[evGW@r2SCAN] ScGaAlN3 in Imm2, P = 5 GPa: calculated band-gap energy = 3.5 eV